First-principles data

Crystal; Method; Shortest bond from adsorbate N to surface Ru [Å]; N-H bond length within the adsorbate [Å]; N-N bond length within the adsorbate [Å]
NHNH on Ru(10-11); rev-vdW-DF2; 2.08; 1.03; 1.43